Simulation summary

| Formula | Method | Remark | Result |
|---|---|---|---|
| the reaction TaN* → Ta* + N* on N-terminated ε-TaN(10-11) | harmonic transition-state theory on optB88-vdW//rev-vdW-DF2 | the same calculation in rev-vdW-DF2 missed its lab check on barriers; the barrier may be far too high, as the path may not begin at the reactant's lowest pose | log10 of the forward rate coefficient in s⁻¹ at 200 °C -4.8; log10 of the forward rate coefficient in s⁻¹ at 300 °C -1.7; log10 of the forward rate coefficient in s⁻¹ at 400 °C 0.5; log10 of the backward rate constant in site⁻¹ s⁻¹ at 300 °C and unit coverages 9.4 |
| SiClN(CH₃)₂(ads) → SiN(CH₃)₂(ads) + Cl(ads) on Ni-terminated δ-Ni₂Si(100) (axes b < a < c) | harmonic transition-state theory on r2SCAN+rVV10//rev-vdW-DF2 | the same calculation in rev-vdW-DF2 missed its lab check on barriers | log10 of the forward rate coefficient in s⁻¹ at 200 °C 9.5; log10 of the forward rate coefficient in s⁻¹ at 300 °C 10.2; log10 of the forward rate coefficient in s⁻¹ at 400 °C 10.8; log10 of the backward rate constant in site⁻¹ s⁻¹ at 300 °C and unit coverages 9.9 |
| fragmentation of cyclo[CH(SiCl)CHCHCHCH] into cyclopentadienyl and SiCl (all species adsorbed) on the (021) plane of C49-TiSi₂ (Si termination, axes ordered a < c < b) | harmonic transition-state theory on optB88-vdW//rev-vdW-DF2 | the same calculation in rev-vdW-DF2 missed its lab check on barriers | log10 of the forward rate coefficient in s⁻¹ at 200 °C 7.4; log10 of the forward rate coefficient in s⁻¹ at 300 °C 8.6; log10 of the forward rate coefficient in s⁻¹ at 400 °C 9.4; log10 of the backward rate constant in site⁻¹ s⁻¹ at 300 °C and unit coverages 7.1 |
| *CH₃CH(CH₃)NCH → *CH₃C(CH₃)NCH + *H on the Ni/Si-terminated NiSi(111) facet | harmonic transition-state theory on RPBE//rev-vdW-DF2 | - | log10 of the forward rate coefficient in s⁻¹ at 200 °C 1.0; log10 of the forward rate coefficient in s⁻¹ at 300 °C 3.0; log10 of the forward rate coefficient in s⁻¹ at 400 °C 4.4; log10 of the backward rate constant in site⁻¹ s⁻¹ at 300 °C and unit coverages 0.5 |
| surface reaction Al(C₂H₅)F_ads → AlF_ads + C₂H₅_ads at the Al/Ni-terminated (110) surface of NiAl | harmonic transition-state theory on optB88-vdW//rev-vdW-DF2 | the same calculation in rev-vdW-DF2 missed its lab check on barriers; the saddle has no imaginary mode on a rigid slab | log10 of the forward rate coefficient in s⁻¹ at 200 °C 3.0; log10 of the forward rate coefficient in s⁻¹ at 300 °C 4.6; log10 of the forward rate coefficient in s⁻¹ at 400 °C 5.8; log10 of the backward rate constant in site⁻¹ s⁻¹ at 300 °C and unit coverages 10.7 |
| the reaction cyclo[C(CH2CH2)CHCHCHCH]* + O* → cyclo[C(CHCH2)CHCHCHCH]* + OH* on Mo(110) | harmonic transition-state theory on RPBE//rev-vdW-DF2 | - | log10 of the site-normalized forward rate constant in s⁻¹ at unit coverages, 200 °C 1.5; log10 of the site-normalized forward rate constant in s⁻¹ at unit coverages, 300 °C 3.6; log10 of the site-normalized forward rate constant in s⁻¹ at unit coverages, 400 °C 5.1; log10 of the backward rate constant in site⁻¹ s⁻¹ at 300 °C and unit coverages 6.0 |
| RhCl(CO)₂ + B → Rh(CO)₂ + BCl reaction with all species adsorbed on Rh(111) | harmonic transition-state theory on RPBE//rev-vdW-DF2 | - | log10 of the site-normalized forward rate constant in s⁻¹ at unit coverages, 200 °C 10.6; log10 of the site-normalized forward rate constant in s⁻¹ at unit coverages, 300 °C 10.9; log10 of the site-normalized forward rate constant in s⁻¹ at unit coverages, 400 °C 11.2; log10 of the backward rate constant in site⁻¹ s⁻¹ at 300 °C and unit coverages 4.9 |
| the reaction NH3* → NH2* + H* on Al/Sc-terminated Al3Sc(111) | harmonic transition-state theory on optB88-vdW//rev-vdW-DF2 | the same calculation in rev-vdW-DF2 missed its lab check on barriers | log10 of the forward rate coefficient in s⁻¹ at 200 °C 0.4; log10 of the forward rate coefficient in s⁻¹ at 300 °C 2.4; log10 of the forward rate coefficient in s⁻¹ at 400 °C 3.8; log10 of the backward rate constant in site⁻¹ s⁻¹ at 300 °C and unit coverages -1.9; log10 of the fraction of gas-phase collisions with the surface that lead to reaction at 300 °C -4.2 |
| CH₃C(C)CHC(CH₂)CH₂(a) → CH₃C(C)CC(CH₂)CH₂(a) + H(a) on the Ru(10-15) facet | harmonic transition-state theory on optB88-vdW//rev-vdW-DF2 | the same calculation in rev-vdW-DF2 missed its lab check on barriers | log10 of the forward rate coefficient in s⁻¹ at 200 °C 6.0; log10 of the forward rate coefficient in s⁻¹ at 300 °C 7.4; log10 of the forward rate coefficient in s⁻¹ at 400 °C 8.3; log10 of the backward rate constant in site⁻¹ s⁻¹ at 300 °C and unit coverages 7.1 |
| the reaction Co(NO)* → Co* + NO* on Co(0001) | harmonic transition-state theory on r2SCAN+rVV10//rev-vdW-DF2 | the same calculation in rev-vdW-DF2 missed its lab check on barriers; a ligand is bound by another atom than usual | log10 of the forward rate coefficient in s⁻¹ at 200 °C 11.9; log10 of the forward rate coefficient in s⁻¹ at 300 °C 12.1; log10 of the forward rate coefficient in s⁻¹ at 400 °C 12.3 |
| splitting of chemisorbed CH₂NH into adsorbed CHNH and a hydrogen adatom on Si-terminated MoSi₂(112) with the tetragonal structure | harmonic transition-state theory on rev-vdW-DF2 | this method missed its lab check on barriers | log10 of the forward rate coefficient in s⁻¹ at 200 °C 2.3; log10 of the forward rate coefficient in s⁻¹ at 300 °C 4.1; log10 of the forward rate coefficient in s⁻¹ at 400 °C 5.5; log10 of the backward rate constant in site⁻¹ s⁻¹ at 300 °C and unit coverages 5.9; log10 of the fraction of gas-phase collisions with the surface that lead to reaction at 300 °C 0.0 |
| the reaction Mo(HBr)(NH2)Br3* → Mo(NH2)Br3* + HBr* on Mo/N-terminated β-Mo2N(001) | harmonic transition-state theory on RPBE//rev-vdW-DF2 | - | log10 of the forward rate coefficient in s⁻¹ at 200 °C 13.0; log10 of the forward rate coefficient in s⁻¹ at 300 °C 13.1; log10 of the forward rate coefficient in s⁻¹ at 400 °C 13.1; log10 of the backward rate constant in site⁻¹ s⁻¹ at 300 °C and unit coverages 11.9 |
| OH_ads → H_ads + O_ads on the (110) surface of tungsten | harmonic transition-state theory on RPBE//rev-vdW-DF2 | - | log10 of the forward rate coefficient in s⁻¹ at 200 °C 9.6; log10 of the forward rate coefficient in s⁻¹ at 300 °C 10.2; log10 of the forward rate coefficient in s⁻¹ at 400 °C 10.7; log10 of the backward rate constant in site⁻¹ s⁻¹ at 300 °C and unit coverages -1.8 |
| CH₃CHCHCH₂(a) → CH₂CHCHCH₂(a) + H(a) on the Ir(111) facet | harmonic transition-state theory on RPBE//rev-vdW-DF2 | - | log10 of the forward rate coefficient in s⁻¹ at 200 °C 5.4; log10 of the forward rate coefficient in s⁻¹ at 300 °C 6.6; log10 of the forward rate coefficient in s⁻¹ at 400 °C 7.5; log10 of the backward rate constant in site⁻¹ s⁻¹ at 300 °C and unit coverages 6.4 |
| the reaction Ti(NH)Br4* → Ti(HBr)NBr3* on N/Ti-terminated TiN(100) | harmonic transition-state theory on RPBE//rev-vdW-DF2 | no saddle was found on the path | log10 of the forward rate coefficient in s⁻¹ at 200 °C 0.7; log10 of the forward rate coefficient in s⁻¹ at 300 °C 3.1; log10 of the forward rate coefficient in s⁻¹ at 400 °C 4.8 |
| the reaction AlH3Br* → AlH3* + Br* on Al-terminated γ-TiAl(110) | harmonic transition-state theory on rev-vdW-DF2 | this method missed its lab check on barriers; a bond is so stretched that an adsorbate may be little more than its pieces | log10 of the forward rate coefficient in s⁻¹ at 200 °C 6.8; log10 of the forward rate coefficient in s⁻¹ at 300 °C 7.9; log10 of the forward rate coefficient in s⁻¹ at 400 °C 8.7 |